First-principles data

Task: estimate the DFT-r2SCAN result for the lanthanum palladium indium silicide La$_{2}$Pd$_{3}$InSi$_{4}$ [P$\bar{4}$m2].
Answer: states at the Fermi level per eV per atom of its element (La 5d) 0.46, states at the Fermi level per eV per atom of its element (La 4f) 0.093, states at the Fermi level per eV per atom of its element (Pd 4d) 0.19, states at the Fermi level per eV per atom of its element (In 5s) 0.036, states at the Fermi level per eV per atom of its element (In 5p) 0.12 and states at the Fermi level per eV per atom of its element (Si 3p) 0.28

Q: What does r²SCAN+rVV10 give for Ba3ZnO [Pm-3m]?
A: The log moment slope with log volume is 0.52 and the hydrostatic bulk modulus is 34.1 GPa.

Q: What does DFT-r2SCAN give for Au$_{11}$In$_{9}$ intermetallic [C2/m]?
A: The states at the Fermi level is 0.27 per eV per atom.

Task: estimate the DFT-r2SCAN result for the strontium calcium bismuth oxide Sr$_{2}$CaBiO$_{6}$ [P2$_{1}$/c].
Answer: formation energy -2.24 eV per atom

Task: estimate the DFT-r2SCAN result for the magnesium copper aluminum silicide Mg$_{3}$CuAl$_{3}$Si$_{2}$ [P$\bar{6}$2m].
Answer: states at the Fermi level per eV per atom of its element (Cu 3d) 0.11, states at the Fermi level per eV per atom of its element (Al 3p) 0.26 and states at the Fermi level per eV per atom of its element (Si 3p) 0.29

Task: estimate the r²SCAN with spin–orbit coupling result for the strontium magnesium sulfide Sr$_{2}$MgS$_{3}$ [P$\bar{3}$m1].
Answer: valence split off energy 0.097 eV, valence spin splitting 0.00 meV, valence spin splitting coefficient α 0.00 eV Å, conduction spin splitting 0.00 meV and conduction spin splitting coefficient α 0.00 eV Å

Task: estimate the DFT-r2SCAN result for Suzuki-type MgLi$_{6}$Br$_{8}$ [Fm$\bar{3}$m].
Answer: bulk modulus 25 GPa

Q: What does DFT-HSE06 give for Rb$_{6}$BrCl$_{5}$ [C2/m]?
A: The computed band gap is 6.03 eV.